rVV10 run on BiInSb2Se6 [#160] finished: wavenumber of the lowest-lying optical phonon at the Brillouin zone centre (negative if imaginary) = 19.75 cm⁻¹